PBEsol run on FeNi6 (R-3), (10-11) face, 4.1 Å thick film finished: total magnetic moment per atom = 1.05 μB per atom
HSE06 run on InGa2AsSb2 (Imm2) finished: calculated smallest valence-to-conduction band gap at the same k-point = 0.594 eV
HSE06 run on Ag4Cu, (001) film, about 9 Å thick ({111} on the underlying cubic axes) finished: density of states within about 0.2 eV of the Fermi energy = 0.267 states/eV per atom
r2SCAN+SOC run on BaPdInSn2 (I4mm), (100) face, 9.7 Å thick film finished: work function Φ = 3.59 eV
HSE06 run on NiAuTe4 (P2/m), As substituting for Au, 1 in 4 finished: density of states within about 0.4 eV of the Fermi energy = 0.397 states/eV per atom
HSE06 run on In2Ga4P5As (R3), germanium-on-phosphorus substitution (Ge(P)) (next to 4 Ga), 1-in-10 replacement (remark: doubtful: it includes the strain energy of another functional's geometry) finished: substitution energy = 1.61 eV
r2SCAN+rVV10 run on NaBiZr2O6 (R3), tin-on-bismuth substitution (Sn(Bi)), 1-in-4 replacement finished: total spin magnetic moment of the cell = 1 μ_B, highest spin moment of any atom = 0.219 μ_B
HSE06 run on GaSiGe2C3N (Pm) finished: G_VRH = 158.3 GPa, VRH-averaged elastic modulus E = 377.4 GPa, ΔE_mix vs. Pm GaSi3C3N and Pm GaGe3C3N = 18.74 meV per atom, Poisson's ratio (Voigt–Reuss–Hill average) = 0.192, calculated Vickers hardness (empirical relation) = 23.91 GPa, polycrystalline longitudinal elastic wave velocity vl = 8.796 km/s
r2SCAN run on Gd2Si2O7 (C2/m), neutral oxygen monovacancy (V(O)) (site 1 of 3), pure-element reservoirs, 33-atom supercell (remark: doubtful: it includes the strain energy of another functional's geometry) finished: formation energy E_f = 6.17 eV
PBEsol+DMFT run on MnAl (Pm-3m) finished: largest persistent d-electron local moment in the paramagnet = 1.959 μ_B, largest equal-time local magnetic moment of any d shell = 2.566 μ_B
HSE06 run on Mo2CoNi2Si4 (P-3m1), (11-20) face, 7.5 Å thick film finished: work function Φ = 4.36 eV
HSE06 run on Rh12CoNi3 (P4/mmm), Ir substituting for Rh (site 1 of 5), 8.33% Ir (remark: doubtful) finished: total spin magnetic moment of the cell = 14.03 μ_B